DFT results

Formula, Space group, Case, Method, Remark, Result
clean amorphous Al2O3 surface, -, "one impact of a neutral 50 eV Ar atom, incident along the normal, aimed at a point 0.1 Å from the highest Al atom, on a line that passes 0.10 Å from Al 0.5 Å below the top and 1.69 Å from O at the top, slab at 0 K, at the moment of the greatest force on the projectile", r2SCAN molecular dynamics, "one trajectory, not a mean; a learned potential made the glass", force F exerted on the projectile 93.8 eV/Å; nearest-neighbour projectile–Al separation d_NN 1.33 angstrom; projectile depth d below the host's uppermost atom (d < 0 above it) -0.65 angstrom; kinetic energy of the projectile 13.12 eV
gaseous BCl(hfac), -, name: chloro(hexafluoroacetylacetonato)boron, ωB97M-V//ωB97X-D3(BJ), not checked against measurements, adiabatic electron affinity (AEA) 2.14 eV
α-quartz SiO2, -, "hafnium-magnesium pair (HfSi–MgSi), charge -1, spin 1/2, about C1 symmetry, nucleus: Si with 4 O at 1.58 to 1.62 Å, 4.99 Å from the atom with the most spin", r2SCAN on HSE06 geometries, "HSE06, which gave the structure, may spread the hole too far", ∫(ρ↑ − ρ↓) dV over the atom's Voronoi cell 0.000 electrons
amorphous In-Zn-O with In:Zn = 5:1, -, "O atom (of a hydroxyl; neighbours In at 2.17 Å (which has 6 O), In at 2.25 Å (6 O), In at 2.25 Å (5 O); H at 0.987 Å; 0.99 Å from the defect) at interstitial H (charge +1; as a hydroxyl; nearest metals In at 2.6 Å, In at 2.7 Å, In at 2.7 Å, In at 2.8 Å and In at 2.8 Å)", r²SCAN, "not checked against measurements; a learned potential made the glass; without the cell's charged background, about 0.2 eV higher per unit of positive charge; with the core hole its sign may differ", O 1s XPS binding energy shift (initial-state approximation) referenced to the mean of all O sites in the defect-free film 0.85 eV; initial-state O 1s core-level binding energy shift relative to the same atom in the defect-free structure 1.47 eV
rutile SnO2, P42/mnm, "N on O's site next to N on O's site, charge +1, spin 1/2, about C1 symmetry, nucleus: N with 1 N at 1.42 Å and 3 Sn at 2.14 to 2.23 Å, part of the defect, 1.42 Å from the atom with the most spin", r2SCAN on HSE06 geometries, this charge is never the stable one, ∫(ρ↑ − ρ↓) dV over the atom's Voronoi cell 0.177 electrons
CuAu-I ordered In0.5Ga0.5As, P-4m2, "silicon-zinc pair (SiGa–ZnGa), ordered alloy, lowest-energy configuration for each charge state", HSE, not checked against measurements, "P_min (q = 0), lowest principal value of the elastic dipole tensor P_ij (P > 0 for expansion) -2.1 eV; second-largest principal component of the elastic dipole tensor for charge state 0 (positive if the defect expands the lattice) -1.8 eV; largest eigenvalue of the defect force-dipole tensor at charge 0 (positive when the defect expands the lattice) -1.6 eV"
the reaction chd* → cyclo[CH2CHCHCHCHCH]* + H* on Mo(110) precovered with 2.9 (CH3)3CN per nm², -, "1.75 nm² cell, chd: 1,3-cyclohexadiene", rev-vdW-DF2, -, "transition-state C–H bond length for the bond being broken 1.49 angstrom; magnitude of the imaginary vibrational wavenumber at the saddle point, slab kept rigid 878 cm^-1; net Bader charge on the adsorbate in the activated complex -1.24 e; zero-point vibrational energy correction to the forward reaction barrier -0.14 eV"
H substituting for one Ru atom at a depth of 2.1 Å in Ru(0001), -, "H off-centre in the vacancy, vacancy formation energy included", r2SCAN+rVV10 on rescaled rev-vdW-DF2 geometries, the same calculation in rev-vdW-DF2 missed its lab check on pure metals, "substitution energy E_sub, H on Ru site, μ_H = ½ μ(H2, gas), μ_Ru = μ(bulk Ru) 2.28 eV; segregation energy E_seg with respect to the same type of site at a depth of 4.2 Å (negative if this site is favoured) -0.31 eV"
F⁻ attack on a SiF3-OSi(OH)3 cluster representing SiO2 with Si–O bond rupture in aqueous medium, -, "explicit solvation by 4 further H2O, 1 mol dm⁻³ etchant, by an associative mechanism", ωB97M-V/SMD//B3LYP-D4, "this method missed its lab check; in ωB97M-V/SMD it lies below a neighboring minimum, so is no barrier from that side", "G(TS3, 2 H transfers) − ΣG(isolated reactants) at 25 °C -8.9 kJ mol⁻¹; ΔG_TS4 relative to the sum of the isolated reactants (H transfer, T = 25 °C) -16.3 kJ mol⁻¹"
RuAl (CsCl prototype) with Al replaced by Co at the Σ5 [001](210) STGB, -, 0.84 solute atoms/nm², LDA + Landauer transport, the same calculation in r2SCAN missed its lab check on pure metals' clean boundaries; what a magnetic solute adds depends strongly on the functional; the functionals differ on the solute's moment; may not be converged, AR_↑ 3.54 fΩ m²; AR_↓ 3.42 fΩ m²
gas-phase ligand exchange between Al(CH3)2Cl and BBr3 to form Al(CH3)BrCl and BBr2CH3, -, -, PW6B95-D3(BJ)//ωB97X-D3(BJ), not checked against measurements, "enthalpy of activation at 298 K (singlet pathway, from separated reactants) 6.5 kJ mol⁻¹"
amorphous In-Ga oxide (In:Ga = 2:1), -, "O atom (neighbours Ga at 1.89 Å (which has 5 O), In at 2.18 Å (6 O), In at 2.24 Å (5 O), In at 2.26 Å (6 O); 3.58 Å from the defect) at an O vacancy holding one H (charge 0; as H on metal; the missing O was bonded to 2 In and 2 Ga; nearest metals In at 1.8 Å, Ga at 2.1 Å, In at 2.5 Å, Ga at 2.9 Å and In at 3.0 Å)", HSE06 on r2SCAN geometries, not checked against measurements; a learned potential made the glass; it may ionize in a larger cell; this form is never the stable one in HSE06, ¹⁷O a_iso -47.5 MHz; smallest-magnitude ¹⁷O A-tensor principal component -38.0 MHz; intermediate-magnitude ¹⁷O A-tensor principal component -38.3 MHz; largest-magnitude principal value of the ¹⁷O hyperfine tensor -66.3 MHz
"Si(100)-(2×1), with one H on each dimer atom", -, "etch step (*Si)2(*SiH)Si• + Br2(g) → (*Si)2(*SiH)SiBr + Br(g) (the dangling bond taking Br from Br2), 1.18 nm² cell", rev-vdW-DF2//r2SCAN+rVV10, not checked against measurements; without the halogen atom's spin-orbit coupling, E(separated products) − E(separated reactants) -1.30 eV; reaction energy from separated reactants to adsorbed products -2.01 eV
solid Mn(C7H11)(CO)3 (C7H11 has SMILES C=C(C)[CH-]C(=C)C), -, "molecular solid crystallizing in P21/m, primitive cell containing 2 formula units", PBE0-D4//rev-vdW-DF2, the same calculation in rev-vdW-DF2 missed its lab check on differences between like compounds, "static energy of sublimation ΔE_sub, phonons and molecular vibrations excluded 77.6 kJ mol⁻¹; ΔH_sub(298 K) 72.5 kJ mol⁻¹; D4 vdW part of the vibrationless sublimation energy 84.7 kJ mol⁻¹"
splitting of the Si–O linkage of Si(NH2)3-OSiH3 (a molecular model of silicon oxynitride) by the H2PO4⁻ anion in aqueous media, -, "explicit solvation by 3 further H2O, 1 mol dm⁻³ etchant, by an associative mechanism", ωB97M-V/C-PCM//B3LYP-D4, "this method missed its lab check; probably overstates the barrier, as another protonated group would leave first", ΔG‡ at 25 °C (maximum rise in G from the reactants or any prior minimum) 94.8 kJ mol⁻¹; decadic logarithm of the Eyring–Polanyi rate per bond in s⁻¹ at 25 °C with etchant at 1 mol dm⁻³ -3.8
"O-vacancy defect with SH added, near the a-Al2O3/a-InGaZnO4 heterointerface", -, "within non-crystalline InGaZnO4, 0.2 Å from interface no. 1", TASK, one site in one model; a metastable level in HSE06; the passivant doesn't stay bonded at the defect; an unsure charge correction; its depth differs with its charge; the same calculation in HSE06 missed its lab check, "E(+5/+4) − E_V, with E_V of amorphous InGaZnO4 1.39 eV"
BaF2, Fm-3m, "fluorite-type structure, in tension along [100], other stresses relaxed", r²SCAN, -, dilatation at 1% applied strain in tension 0.3 %; dilatation at 2.5% applied strain in tension 0.9 %; dilatation at 5% applied strain in tension 1.8 %; dilatation at 7.5% applied strain in tension 2.6 %; dilatation at 10% applied strain in tension 3.5 %; dilatation at 12.5% applied strain in tension 4.5 %
P-4m2 GaAlAs2 doped with 1.4×10²¹ cm⁻³ C (12.5% of the Al sites), -, "ordered alloy, periodic dopants in charge state q = 0, undoped lattice parameters from r2SCAN, w/o SOC", LAK on r2SCAN geometries, not checked against measurements, "position of the Γ conduction-band minimum relative to E_c before doping 0.142 eV; energy of the conduction valley at 0.94 along Γ→M above the CBM, undoped host 0.247 eV; Δ(E_valley − E_CBM) on doping for the conduction valley at fraction 0.94 from Γ toward M 0.056 eV"
amorphous In-Ga-Zn oxide (In:Ga:Zn = 2:3:1), -, "In atom (bonded to 5 O; 4.00 Å from the defect) at interstitial H (charge -1; as H on metal; nearest metals Ga at 1.9 Å, Ga at 2.0 Å, In at 2.0 Å, Zn at 2.6 Å and In at 3.3 Å)", r²SCAN, "not checked against measurements; a learned potential made the glass; usually not the lowest form at this charge; without the cell's charged background, about 0.2 eV higher per unit of positive charge; with the core hole its sign may differ", In 1s XPS binding energy shift (initial-state approximation) referenced to the mean of all In sites in the defect-free film -0.12 eV; initial-state In 1s core-level binding energy shift relative to the same atom in the defect-free structure -0.04 eV
interstitial O2 in an amorphous In–Ga–Zn oxide with atomic ratio In:Ga:Zn = 1:4:1, -, "void-adjacent site where it sits as triplet O2 in charge state 0, one O not bonded to any metal, the other bonded to In at 2.50 Å", r²SCAN, "a learned potential made the glass; not checked against measurements, and a related check on crystals missed; one site in one model", effective electron–electron correlation energy U 0.19 eV
zircon-type HfSiO4, -, "substitutional copper on the hafnium site (CuHf), μ_tot(q = +1) = 4 μB, μ_tot(q = 0) = 3 μB", DD-r2SCAN, the same atoms are lower as another defect; the spin is unsure; such values missed their lab check, "Franck–Condon relaxation energy in charge state +1 after a vertical transition from charge state 0 1.33 eV; Huang–Rhys factor on the q = +1 potential energy surface, starting from the q = 0 structure 38; effective vibrational quantum ħΩ at charge +1 along the generalized coordinate Q between charge states +1 and 0 30 meV; Franck–Condon relaxation energy in charge state 0 after a vertical transition from charge state +1 1.41 eV; Huang–Rhys factor on the q = 0 potential energy surface, starting from the q = +1 structure 39; effective vibrational quantum ħΩ at charge 0 along the generalized coordinate Q between charge states +1 and 0 31 meV"
the reaction HCOOH* → HCOO* + H* on Ir(111) precovered with 1.9 acac per nm², -, "1.61 nm² cell, acac: acetylacetonate", r2SCAN+rVV10//rev-vdW-DF2, the same calculation in rev-vdW-DF2 missed its lab check on clean surfaces' barriers; any barrier to entering the layer is left out, transition-state energy referenced to the vapour-phase reactant -0.54 eV
heavily doped AlP (F-43m) with 1.56% substitution of P by Si ([Si] = 3.8×10²⁰ cm⁻³), -, "without spin-orbit coupling, r2SCAN cell size and shape kept as before doping, periodically spaced neutral dopants, local point group -43m", r²SCAN, "not checked against measurements; another form is close in energy, and other methods may prefer it; its carriers are neither clearly free nor bound; the valence band edge is ill-defined", "calculated mean energy of the in-gap dopant band (majority spin, VBM = 0) 0.08 eV; calculated lowest energy of the dopant-induced majority-spin band in the gap, referenced to the top of the valence band -0.05 eV; calculated top of the majority-spin in-gap impurity band relative to the VBM 0.18 eV; electron occupancy of the in-gap impurity band in the majority-spin channel 99 %; Si site-projected character of the majority-spin impurity band (IB) within the bandgap 16 %; weight on the first coordination shell of Si of the majority-spin impurity band (IB) within the bandgap 12 %"
wurtzite AlN, P63mc, "Be on Al's site next to Sc on Al's site, charge +1, spin 1, about C1 symmetry, nucleus: N with 3 Al at 1.89 Å, with the most spin", PBEsol on HSE06 geometries, not a gapped ground state in this method, isotropic hyperfine parameter A_iso of ¹⁴N 7.70 MHz; ¹⁴N dipolar HFCC A_dip (A∥ = A_iso + 2A_dip) 14.0 MHz; ¹⁴N nuclear quadrupole coupling constant 4.56 MHz; ∫(ρ↑ − ρ↓) dV over the atom's Voronoi cell 0.608 electrons